r²SCAN gives N5ThZr5 [C2/m] a crystal elongation from the Wulff construction of 1.02, a flatness of the equilibrium crystal habit of 1.037, a Wulff area ratio A_{hkl}/A_total for the dominant form of 33 %, a weighted surface energy of the Wulff shape of 1.46 J m⁻², a formation energy E_f of 5 nm NPs of -1.475 eV atom⁻¹ and a sphericity (Wulff construction) of 0.83.

r²SCAN gives Mg2O3Zn [P-3m1] a crystal density of 4.77 g cm⁻³, an energy relative to competing phases of 33 meV per atom and a cohesive energy per atom of 4.73 eV atom⁻¹.

r²SCAN predicts that the (0001) Na2O6TiU surface [R3] has a surface energy σ of 0.34 J m⁻².

HSE gives GeO48Pb15Zr16 [Imm2] an enthalpy of formation of -2.52 eV atom⁻¹.